MACE-MPA-0 (machine-learned potential) gives EuLaPt2Zn2 in P-3m1 an average volume per atom of 22.7 A^3/atom.
MACE-MPA-0 (machine-learned potential) gives Nb2AlSb3 in P-4m2, #115 a C44 of 80.30 GPa, a polycrystalline Poisson's ratio ν (Hill average) of 0.274, a longitudinal wave velocity of the polycrystalline aggregate of 5.675 km/s, an aggregate shear-wave velocity V_S of 3.167 km/s and a Debye characteristic temperature from elastic data of 383.8 K.
SCAN predicts that Hf3ZrC in Pm-3m has a density of states N(E) averaged over approximately E_F ± 0.2 eV of 1.226 states/eV per atom.
GW (G0W0 from HSE06) predicts that BSi2As in I-42d, #122 ((001)-plane biaxial strain: +1.5%, cell clamped out of plane) has a calculated E_g of 0.79 eV.
LDA gives YCN2F in Cmcm, #63 (remark: without LO-TO splitting) a maximum zone-center phonon frequency (no LO-TO splitting) of 2132 cm-1.
PET-OMat-S (machine-learned potential) predicts that MgTlBiCl6 in P312 (+2.4% biaxial strain in the (11-20) plane) has an average volume per atom of 33.3 A^3/atom.
PET-OMAD-S+D3(BJ) (machine-learned potential) gives Mg2CdZnSe4 in I-42m, #121 a lowest optical-branch frequency at the BZ center (negative for an imaginary mode) of 48.33 cm-1, a lattice thermal conductivity at 300 K, averaged over x, y and z of 4.403 W/(m K), a 300 K lattice thermal conductivity (LTC) transverse to the c axis of 4.744 W/(m K), a c-axis lattice thermal conductivity at 300 K of 3.721 W/(m K) and a κ_l,avg (300 K, no isotope scattering) of 4.506 W/(m K).
r2SCAN gives CsCdAs in P4/nmm, #129 a density of 5.541 g cm⁻³, an average nearest-neighbor distance of 3.091 Å, a cell parameter a of 4.682 Å, a length of lattice vector c of 8.756 Å and a mean Cs-site bond distance (CN = 9) of 3.785 Å.
AM05 predicts that VTa2 in P-3m1, #164 (using the VMo2 cell parameters) has a density of states N(E) averaged over approximately E_F ± 0.2 eV of 1.356 states/eV per atom and an average Fermi velocity of 3.466 10⁵ m/s.
PBEsol gives La3CuSnSe7 in P63, #173 (-4.5% axial strain along [11-20] at fixed cross-section) an elastic strain energy of 16.38 meV/atom and a uniaxial stress (tension positive) of -4.733 GPa.
EAM (force field) gives WPdPt in Cmcm, #63 (remark: without LO-TO splitting) a maximum zone-center phonon frequency (no LO-TO splitting) of 172 cm-1.
HSE06 predicts that AgCuCdSiTe4 in I-4, #82 (biaxial ε_∥ = -1%, (110) plane) (remark: without LO-TO splitting) has a maximum zone-center phonon frequency (no LO-TO splitting) of 364 cm-1.
HSE06 gives Ba3Sr2CaF6 in C2/m a formation enthalpy of -2.99 eV atom⁻¹.
r2SCAN gives Li2TlPO4 in I-42m (-1% uniaxial strain along [100]) (remark: without LO-TO splitting) a maximum zone-center phonon frequency (no LO-TO splitting) of 984 cm-1.
r2SCAN gives SrPbCdO2Br2 in Cm, #8 a lowest optical-branch frequency at the BZ center (negative for an imaginary mode) of 59.07 cm-1.
r2SCAN predicts that B7P2As3Sb2 in R3m (+3.6% biaxial strain in the (11-20) plane, other dimensions held) (remark: doubtful: two programs disagree under PBEsol) has an elastic strain energy of 38.17 meV/atom.